compound	symmetry	case	functional	result
Fe2Pt5Ni	I4/mmm, no. 139	under biaxial strain of -1.2% in the (001) plane	r²SCAN	volume 14 Å3/atom
RuV2TiN4	P-3m1, no. 164	-	GGA-PBEsol	DOS within ~0.2 eV of E_F 0.452 states/eV per atom; Voigt–Reuss–Hill shear modulus 203.6 GPa; VRH Young's modulus 508.1 GPa; single-crystal elastic constant C11 566.4 GPa; single-crystal elastic constant C12 178.4 GPa; single-crystal elastic constant C13 191.4 GPa